First-principles data

The point defect Nb<sub>V</sub> in HfVF<sub>6</sub> (Fm-3m, #225) (1 of 4 replaced) was studied in r²SCAN+rVV10 (remark: doubtful: a missing or small moment may come from starting with too little spin, or none), where its total spin moment m<sub>s</sub> of the cell equals 6 μB.
Within rVV10, the point defect Bi<sub>Ni</sub> in CaF2-type nickel disilicide (1 of 16 replaced) (remark: doubtful) is found to have a substitution energy E<sub>sub</sub> of 5.6 eV.